Calculated properties

PBE0-D3(BJ)//ωB97X-D3(BJ) gives the gas-phase ligand exchange TaF5 + In(CH3)3 → Ta(CH3)F4 + In(CH3)2F (remark: not checked against measurements) a ΔH_r(T = 298 K) of 43.6 kJ mol⁻¹.
hybrid DFT (HSE06) gives a Mn substitutional in cubic carbon (C) (space group Fd-3m, no. 227) (charge +1, spin 1, about C3v symmetry, nucleus: C with 3 C at 1.51 Å and 1 Mn at 1.77 Å, 1.77 Å from the atom with the most spin, mean of 4 alike) a ¹³C hyperfine tensor eigenvalue with the smallest absolute value of -20.2 MHz, a ¹³C hyperfine tensor eigenvalue with the second-largest absolute value of -20.2 MHz, a principal ¹³C hyperfine coupling constant of largest magnitude of -28.5 MHz and a part of the ¹³C hyperfine constant a_iso due to core-electron spin polarization of 7.86 MHz.
LAK on r2SCAN geometries gives an O atom (bonded to 3 Ga; 3.38 Å from the defect) at an O vacancy holding one H (charge +1; as H on metal; the missing O was bonded to 1 In and 2 Ga; nearest metals Ga at 1.9 Å, Ga at 1.9 Å, In at 2.4 Å, In at 3.4 Å and Ga at 3.5 Å) in amorphous In-Ga oxide (In:Ga = 1:1) (remark: such values missed their lab check; a learned potential made the glass) a C_Q (e²qQ/h) of ¹⁷O of 4.55 MHz.
rev-vdW-DF2 gives an ordered monolayer of the sulfonic acid C6H6O3S (R-SO3H → RSO3* + H*, R = phenyl, H* on a surface anion) on pristine (111) face of Cu2O (remark: not checked against measurements; a non-stoichiometric surface may be more stable; a small difference, which magnifies errors; at one density or more, not every molecule is bonded to the surface; at one density or more, protons moved, so the layer isn't quite the equation's product; at one density or more, includes a rearrangement of the surface) a reaction energy per additional molecule as coverage goes from 3.23 to 4.84 nm⁻² (negative if favourable) of -0.8 eV.
LAK on r2SCAN geometries gives an O atom (bonded to 1 Ga and 2 Zn; 2.69 Å from the defect) at an O vacancy holding one H (charge -1; as H on metal; the missing O was bonded to 1 In, 1 Ga and 2 Zn; nearest metals In at 1.6 Å, Ga at 1.6 Å, Zn at 2.5 Å, Ga at 2.9 Å and Zn at 2.9 Å) in amorphous In-Ga-Zn oxide (In:Ga:Zn = 1:1:2) (remark: such values missed their lab check; a learned potential made the glass; metals trap two of the electrons, and in HSE06 such forms are almost never as stable as charge +1) a C_Q (e²qQ/h) of ¹⁷O of -3.10 MHz.
optB88-vdW//rev-vdW-DF2 predicts that the reaction CH3CH2I* → CH2CH2I* + H* on Mo(110) precovered with 10.7 F per nm² (1.12 nm² cell) (remark: not checked against measurements; the layer rearranges into a higher form than its reference, and a lower one may exist; an adsorbed state may be short-lived; the layer has a lower arrangement that the search missed) has a surface reaction energy ΔE, each adsorbate in its own cell of 0.00 eV.
HSE06 on r2SCAN geometries gives a Ga atom (bonded to 4 O; 3.43 Å from the defect) at interstitial H (charge +1; as a hydroxyl; nearest metals In at 2.4 Å, In at 2.6 Å, Ga at 3.0 Å, In at 3.1 Å and In at 3.3 Å) in a-In–Ga–Zn–O with cation ratio In:Ga:Zn = 3:2:1 (remark: such values missed their lab check; a learned potential made the glass) a ⁷¹Ga quadrupolar coupling constant C_Q of 10.8 MHz.
DFT (r2SCAN) gives Si on Ga's site at the Ga core of the Frank partial of vacancy type in GaAs (space group F-43m) (Burgers vector 1/3⟨111⟩, line along ⟨110⟩, fault plane (111), lowest core structure found, one defect per 16.0 Å of line) (remark: not checked against measurements; includes the potential of a charged line, which depends on the cell) a (+1/-1) transition level above the bulk valence band maximum for the defect at the dislocation core of 0.65 eV.
DD-RSH-CAM predicts that an As(i) center in ordered In0.5Al0.5P (space group #115) (remark: a lower state may be missing; a further charge may be stable; this method missed its lab check) has a lowest charge state that is stable of -1 e.
PBEsol on rescaled r2SCAN geometries gives a freestanding [2-1-10]-oriented nanowire, 0.59 nm in diameter, of tantalum disilicide (space group #180) (9 atoms per unit cell, composition Ta3Si6) (remark: not checked against measurements; partly reconstructed from the ideal cut) an excess energy with respect to bulk at 0 K of 1.435 eV atom⁻¹ and an energy relative to bulk, normalised to the nominal surface area (T = 0 K) of 2.35 J/m².
PBEsol ΔSCF on r2SCAN geometries gives a Se(O) center in baddeleyite (zirconium(IV) oxide) (charge +2, on the O site with 3 Zr at 2.05 to 2.16 Å, atom: O with 1 Se at 1.92 Å and 3 Zr at 2.21 to 2.24 Å, 1.9 Å from the defect) (remark: such values missed their lab check) an O 1s core-level shift relative to the same site in the perfect crystal of 1.33 eV and a ΔE_B(O 1s) relative to the perfect-crystal O site average of 1.11 eV.
HSE06-D3(BJ)//r2SCAN+rVV10 gives the reaction SH* → S* + H* (decomposition of an adsorbed fragment; the group's H moves to a surface P atom that is three or more bonds from its site, and its S atom bonds to a surface Ga atom that is two bonds from its site) at two bonded surface atoms (Ga-SH and P-H) on otherwise clean GaP(110) surface (cell area 1.25 nm²) (remark: r2SCAN+rVV10 missed its lab check on barriers) an E_a from the initial state of the path of 0.78 eV and a reverse activation barrier, highest minimum-to-saddle-point rise of 0.04 eV.
r2SCAN with a full core hole predicts that an O atom (neighbours Ga at 1.89 Å (which has 5 O), Zn at 1.97 Å (4 O), In at 2.04 Å (5 O)) in InGaZnO4 (amorphous, low density, 4.75 g/cm³) (defect-free quenched configuration #7, spectral broadening 1 eV, measured ZnO peak used as the energy calibration standard) (remark: not checked against measurements; a learned potential made the glass) has a cross section at the 1st of 4 maxima in the O K-edge NEXAFS spectrum of 0.93 Mb, an absolute height of the 2nd of 4 peaks in the oxygen K-edge absorption spectrum of 0.85 Mb, an oxygen K-edge X-ray absorption cross section at peak 3 of 4 of 0.43 Mb and an O K-edge absorption cross section at the 4th of 4 peaks of 0.52 Mb.
DFT (PBEsol) gives Si-substituted Pbca Hf0.75Zr0.25O2 (antipolar orthorhombic), Si/(all cations) = 3.12% (unstressed, disorder represented by a single Hf23Zr8SiO64 quasirandom cell) (remark: not checked against measurements) a ΔE vs. Pca2_1 of -3.4 meV per formula unit.
DFT (r2SCAN) predicts that As_P substitutional defect at a 30° Shockley partial with P core in indium monophosphide (space group #216) (Burgers vector 1/6⟨112⟩, line along ⟨110⟩, glide plane (111), core structure: glide set, with its core atoms paired along the line, one defect per 16.7 Å of line) has a d_NN(As), bulk, q = 0 of 2.62 Å, a Löwdin atomic charge on As in the bulk (q = 0) of -0.26 e and a defect-induced volume change upon relaxation in the bulk, charge 0 of 5.1 Å^3.
rev-vdW-DF2//r2SCAN+rVV10 predicts that the etch step *Ga + *SbH2 + HF(g) → *Ga-F + SbH3(g) (HF turning SbH2 into SbH3; once the site has reacted with 2 HF) on unpassivated GaSb(110) surface (1.58 nm² supercell) (remark: not checked against measurements; a higher saddle may lie on the way; the reference surface relaxed to a lower form) has a forward activation barrier starting from the adsorbed reactant of 0.85 eV, an E_TS relative to the separated reactants of 0.38 eV and a reverse barrier from the adsorbed products of 0.13 eV.
DFT (r2SCAN) predicts that a nearest-neighbor Mg(Sc)–N(O) pair in bixbyite scandium sesquioxide (net charge 0, at the Sc lattice position having 6 O atoms 2.08 to 2.16 Å away) (remark: such values missed their lab check) has an O 1s XPS binding energy shift from the pristine host (initial-state approximation, one atom 3.5 Å away from the defect center) of -0.30 eV, an O 1s XPS binding energy shift from the pristine host (initial-state approximation, one atom 3.9 Å away from the defect center) of -0.07 eV and an O 1s XPS binding energy shift from the pristine host (initial-state approximation, one atom 4.0 Å away from the defect center) of -0.09 eV.
ωB97M-V//r2SCAN+rVV10 gives NO on chlorine-terminated monoclinic HfO2(-111) with terminal and bridging Cl densities of 2.3 and 6.9 per nm² (adsorbed as the whole molecule, 0.76 per square nanometre) (remark: not checked against measurements) a binding energy to the surface (negative if bound) of -0.18 eV.
hybrid DFT (HSE06) gives a nearest-neighbor Mg(Si)–F(i) pair in 4H-carborundum (4H polytype, charge +1, spin 1, on the quasi-cubic site of Si, about Cs symmetry, nucleus: Si with 4 C at 1.85 to 1.95 Å and 1 Mg at 2.58 Å, 1.87 Å from the atom with the most spin, mean of 2 alike) a Voronoi spin population of the atom of 0.009 electrons, a net s-electron spin within the atom's projector augmented-wave sphere of -0.003 electrons, a site-projected net spin of p character (PAW sphere) of -0.006 electrons and a d-orbital spin population in the atom's PAW sphere of 0.013 electrons.
binary-encounter-Bethe (BEB) theory on G0W0 levels//ωB97X-D3(BJ) gives gaseous CH3CHF2 (name: 1,1-difluoroethane) (remark: not checked against measurements) a total electron impact ionisation cross-section at 200 eV of 6.30 Å², a total electron impact ionisation cross-section at 500 eV of 4.00 Å² and a total electron impact ionisation cross-section at 1000 eV of 2.51 Å².
DFT (r2SCAN) gives an O atom (bonded to 1 In, 1 Ga and 1 Zn; 2.84 Å from the defect) at an O vacancy holding one H (charge -1; as H on metal; the missing O was bonded to 1 In, 1 Ga and 1 Zn; nearest metals Zn at 1.7 Å, Ga at 1.9 Å, In at 2.6 Å, Ga at 3.0 Å and Ga at 3.4 Å) in a-In–Ga–Zn–O with cation ratio In:Ga:Zn = 1:2:1 (remark: such values missed their lab check; a learned potential made the glass; it may ionize in a larger cell; metals trap two of the electrons, and in HSE06 such forms are almost never as stable as charge +1) a C_Q (e²qQ/h) of ¹⁷O of 5.78 MHz and a quadrupole asymmetry parameter η of 0.26.
optB88-vdW//rev-vdW-DF2 gives Ti(CH3)Cl3* → Ti(CH2)Cl3* + H* on Si-terminated C54-TiSi2(111) with preadsorbed N(CH3)2 at 3.7 nm⁻² (supercell area of 1.36 nm²) (remark: the same calculation in rev-vdW-DF2 missed its lab check on clean surfaces' barriers; the barrier may be far too high, as the path may not begin at the reactant's lowest pose; it binds differently on the clean surface) a TS energy shift, covered minus clean surface, gas-referenced of 0.74 eV.
harmonic transition-state theory on RPBE//rev-vdW-DF2 predicts that the reaction HCOOH* → COOH* + H* on Rh(111) precovered with 3.0 PF3 per nm² (1.01 nm² cell) (remark: any barrier to entering the layer is left out) has a log10 of the unblocked reaction probability per gas-surface encounter at 300 °C (no blocking by the layer) of -8.8.
r2SCAN+rVV10 gives P42/nmc tetragonal Hf0.5Zr0.5O2 containing 6.25% lanthanum and 3.12% tungsten on the metal sites (unstressed, disorder represented by a single Zr15Hf14La2WO64 quasirandom cell) an effective coordination number (ECN) of W of 4.7, a mean bond length of tungsten atoms of 1.863 Å, an effective coordination number (ECN) of O of 3.2 and a mean bond length of oxygen atoms of 2.139 Å.
ωB97M-V/C-PCM//B3LYP-D4 gives Si nitride Si-N scission by HF (Si(OH)3-NH2 cluster, aqueous phase) (1 additional explicit water molecule(s), etchant 1 mol/L, associative pathway) (remark: this method missed its lab check) a ΔG_RC relative to isolated reactants (T = 25 °C) of 14.0 kJ mol⁻¹, a ΔG_TS1 relative to the sum of the isolated reactants (Si–F bond making, T = 25 °C) of 33.7 kJ mol⁻¹, a ΔG(separated reactants → intermediate adduct) at 25 °C of -49.5 kJ mol⁻¹, a free energy of the second transition state (Si–N bond breaking) relative to the isolated reactants at 25 °C of -36.5 kJ mol⁻¹ and a relative Gibbs energy of the post-reaction complex (25 °C, separated reactants as zero) of -43.8 kJ mol⁻¹.
r2SCAN on HSE06 geometries predicts that S on Si's site next to S on Si's site in diamond cubic Si (space group Fd-3m) (charge +1, spin 1/2, about D3d symmetry, nucleus: Si with 4 Si at 2.35 to 2.36 Å, 3.86 Å from the atom with the most spin, mean of 6 alike) (remark: probably depends on the cell's size; sensitive to the k-mesh; the isotropic part lacks core polarization) has a ²⁹Si isotropic hyperfine coupling constant of -13.3 MHz and an axial component b of the ²⁹Si hyperfine tensor (A∥ = a + 2b) of -0.47 MHz.
r2SCAN+rVV10 gives an Ar(i) center in tellurobismuthite (dibismuth tritelluride) a QTAIM charge of the Ar atom with the defect in the 0 charge state of -0.11 e.
PBEsol on r2SCAN geometries predicts that a Cd(N) center in titanium(III) nitride (space group #225) (remark: not checked against measurements) has a defect formation energy of dissolved Cd, chemical potentials set by bulk Cd and N2 of 10.06 eV.
hybrid DFT (HSE06) predicts that an added Cl atom (bonded to 1 Hf at 2.47 Å and 1 Zr at 2.52 Å with an angle of 103°; 0.1 Å into the amorphous SiO2 from the interface) at an O vacancy with added Cl (charge -1; 0.1 Å into the amorphous SiO2 from the interface) in a stack of orthorhombic Hf0.5Zr0.5O2(100) slab supported on non-crystalline SiO2 (remark: one small model of the interface; the alloy is an ordered stand-in; includes a wider rearrangement of the stack; atoms move off their sites) has a q_IAO(Cl) in the ground state of -0.26 e.
binary-encounter-Bethe (BEB) theory on G0W0 levels//ωB97X-D3(BJ) predicts that gaseous WF5(OtBu) (name: (tert-butoxo)pentafluorotungsten) (remark: not checked against measurements) has a total electron impact ionisation cross-section at 200 eV of 18.9 Å², a total electron impact ionisation cross-section at 500 eV of 12.0 Å² and a total electron impact ionisation cross-section at 1000 eV of 7.48 Å².
rev-vdW-DF2 gives SiHI2 adsorbed on Ru/Si-terminated CsCl-type RuSi(110) precovered with 3.1 PF3 per nm² (0.97 nm² cell) a q_Bader(ads) of 0.13 e, an adsorption-induced work function shift Δφ of -0.05 eV and an upper end of the adsorbate's harmonic vibrational spectrum of 2140 cm⁻¹.
DFT (PBEsol) gives Ti36Si24C40 (amorphous) (melt-and-quench method) (remark: some light atoms bonded to each other; not fully relaxed; a learned potential made the glass) a mass density ρ of 4.08 g/cm3.